Calculated properties

compound & system & theory & remark & result \\
\hline
one Br atom filling a single Si vacancy in the top atomic layer of the Si-terminated (10$\bar{1}$2) facet of NbSi$_2$ & off-site relaxation of Br & RPBE on rescaled rev-vdW-DF2 geometries & the same calculation in rev-vdW-DF2 missed its lab check on pure metals & E$_{sub}$ (Br from HBr(g) − ½H$_2$(g), Si to Si(s)) -0.71 eV; segregation energy E$_{seg}$ with respect to the same type of site at a depth of 4.1 Å (negative if this site is favoured) -4.20 eV \\
Ni_Si in the topmost plane of tetragonal MoSi$_2$(112) (Si termination) & off-site relaxation of Ni & r²SCAN+rVV10 on rescaled rev-vdW-DF2 geometries & the same calculation in rev-vdW-DF2 missed its lab check on pure metals & energy change on replacing one Si with Ni (solid Si and ferromagnetic solid Ni reservoirs) 0.88 eV; segregation energy E$_{seg}$ with respect to the same type of site at a depth of 4.4 Å (negative if this site is favoured) -1.01 eV \\
Ge_Si in WSi$_2$(112) (tetragonal phase, Si termination, depth 2.5 Å) & - & BEEF-vdW on rescaled rev-vdW-DF2 geometries & the same calculation in rev-vdW-DF2 missed its lab check on pure metals & formation energy of substitutional Ge on the Si site (referenced to the elemental solids) 0.89 eV; segregation energy E$_{seg}$ with respect to the same type of site at a depth of 4.4 Å (negative if this site is favoured) 0.13 eV \\
Ge in place of one Ni atom 4.3 Å below the Al-terminated NiAl(100) surface & - & rev-vdW-DF2 & this method missed its lab check on pure metals; the clean slab may be magnetic; run without spin, though it may be magnetic & substitution energy of Ge for Ni relative to solid Ge and ferromagnetic bulk Ni 2.54 eV \\
substitutional F at a top-layer Al site of the Al/Co-terminated CoAl(110) surface & off-site relaxation of F & rev-vdW-DF2 & this method missed its lab check on pure metals & E$_{sub}$ (F from HF(g) − ½H$_2$(g), Al to Al(s)) 1.93 eV; segregation energy E$_{seg}$ with respect to the same type of site at a depth of 4.1 Å (negative if this site is favoured) -3.35 eV \\
Ni/Si-terminated NiSi(111) slab with O substituted for one of its top-layer Si atoms & b < a < c setting, O relaxes off-site & r²SCAN+rVV10 on rescaled rev-vdW-DF2 geometries & the same calculation in rev-vdW-DF2 missed its lab check on pure metals & formation energy of substitutional O on the Si site relative to H$_2$O(g) − H$_2$(g) and Si(s) 0.37 eV \\
Ta substituting for one Co atom at a depth of 0.7 Å in Si-terminated CoSi$_2$(111) & - & BEEF-vdW on rescaled rev-vdW-DF2 geometries & the same calculation in rev-vdW-DF2 missed its lab check on pure metals; the thin clean slab is slightly more stable with its upper planes slid & substitution energy of Ta for Co relative to solid Ta and ferromagnetic bulk Co 1.46 eV; segregation energy E$_{seg}$ with respect to the same type of site at a depth of 3.8 Å (negative if this site is favoured) -0.74 eV \\
Mg in place of one W atom 4.4 Å below the W(110) surface & - & r²SCAN+rVV10 on rescaled rev-vdW-DF2 geometries & the same calculation in rev-vdW-DF2 missed its lab check on pure metals & formation energy of substitutional Mg on the W site (referenced to the elemental solids) 1.34 eV \\
B in place of one Sc atom 4.9 Å below the Al/Sc-terminated Al3Sc(111) surface & B relaxes off the site & r²SCAN+rVV10 on rescaled rev-vdW-DF2 geometries & the same calculation in rev-vdW-DF2 missed its lab check on pure metals & formation energy of substitutional B at the Sc site relative to BH$_3$(g) − 3/2 H$_2$(g) and Sc(s) 3.12 eV \\
Hf_Ir defect 3.8 Å below the Ir(100) surface & - & BEEF-vdW on rescaled rev-vdW-DF2 geometries & the same calculation in rev-vdW-DF2 missed its lab check on pure metals; the real surface reconstructs, unlike this one & formation energy of substitutional Hf on the Ir site (referenced to the elemental solids) -2.21 eV \\
single Ag-for-Rh substitution in the uppermost atomic plane of Rh(100) & - & RPBE on rescaled rev-vdW-DF2 geometries & the same calculation in rev-vdW-DF2 missed its lab check on pure metals & formation energy of substitutional Ag on the Rh site (referenced to the elemental solids) -0.16 eV; segregation energy E$_{seg}$ with respect to the same type of site at a depth of 3.7 Å (negative if this site is favoured) -1.25 eV \\
Al_Ni in δ-Ni$_2$Si(100) (Ni-terminated, 0.7 Å below the surface) & b < a < c setting, Al relaxes off-site & RPBE on rescaled rev-vdW-DF2 geometries & the same calculation in rev-vdW-DF2 missed its lab check on pure metals; the clean slab may be magnetic & substitution energy of Al for Ni relative to solid Al and ferromagnetic bulk Ni 0.22 eV \\
single Mg-for-Mo substitution in the uppermost atomic plane of Mo(100) & - & rev-vdW-DF2 & this method missed its lab check on pure metals & formation energy of substitutional Mg on the Mo site (referenced to the elemental solids) -1.39 eV \\
Pt substituting for one Ta atom at a depth of 4.2 Å in Si-terminated TaSi$_2$(10$\bar{1}$2) & - & rev-vdW-DF2 & this method missed its lab check on pure metals & formation energy of substitutional Pt on the Ta site (referenced to the elemental solids) 1.63 eV \\
Pt substituting for one Ti atom 1.0 Å beneath the Si-terminated (021) surface of C49-TiSi$_2$ & axes a < c < b & r²SCAN+rVV10 on rescaled rev-vdW-DF2 geometries & the same calculation in rev-vdW-DF2 missed its lab check on pure metals; the real surface would probably be partly covered by its own adatoms & formation energy of substitutional Pt on the Ti site (referenced to the elemental solids) 0.85 eV; segregation energy E$_{seg}$ with respect to the same type of site at a depth of 4.5 Å (negative if this site is favoured) -1.74 eV \\
P in place of one Ru atom 4.2 Å below the Ru(0001) surface & - & BEEF-vdW on rescaled rev-vdW-DF2 geometries & the same calculation in rev-vdW-DF2 missed its lab check on pure metals & formation energy of substitutional P at the Ru site relative to PH$_3$(g) − 3/2 H$_2$(g) and Ru(s) 0.37 eV \\